Simulation summary

Crystal & Symmetry & Theory & Remark & Formation enthalpy [eV/atom] \\
\hline
AuIn$_{3}$Ag$_{12}$ & Fmm2 & MACE-MPA-0 (machine-learned potential) & - & -0.06 \\
Ba$_{2}$Ge$_{2}$As$_{3}$P & C2 & r2SCAN+D3(BJ) & doubtful: it includes the strain energy of another functional's geometry & -0.71 \\
Si$_{2}$OSe$_{3}$ & C2/m & r2SCAN+D3(BJ) & - & -0.95 \\
Ru$_{2}$Fe$_{6}$Ir & Immm & DFT (PBEsol) & doubtful & 0.06 \\
LaAuSn & P63mc & DFT (PBEsol) & - & -0.90 \\
Al$_{2}$Ga$_{2}$PSbAs$_{2}$ & Pm & GAM & - & -0.01 \\
PdLi$_{2}$Au$_{4}$ & Immm & DFT-LDA & doubtful: it includes the strain energy of another functional's geometry & -0.35 \\
MgTi & P4/nmm & PET-OMat-S (machine-learned potential) & - & 0.02 \\
AgScRbCsF$_{6}$ & R3 & HSE06 hybrid DFT & - & -3.10 \\
Ni$_{3}$PtPdGeSi$_{3}$ & Pm & optB88-vdW & doubtful: it includes the strain energy of another functional's geometry & -0.30 \\
Co$_{7}$Ti$_{6}$ & R$\bar{3}$m & r2SCAN meta-GGA & doubtful & -0.25 \\
AgFrF$_{5}$ & C2/m & OFR2 & doubtful: it includes the strain energy of another functional's geometry & -1.55 \\
SrCdNi₆O₈ & #200 & r2SCAN meta-GGA & - & -1.28 \\
Ti2CuH2 & I4/mmm & r2SCAN meta-GGA & - & -0.34 \\
Ca3PbMo2O10 & Pmm2 & r2SCAN+rVV10 & - & -2.44 \\
Zr4NbC2N3 & R3m & r2SCAN+SOC & doubtful: it includes the strain energy of another functional's geometry & -1.45 \\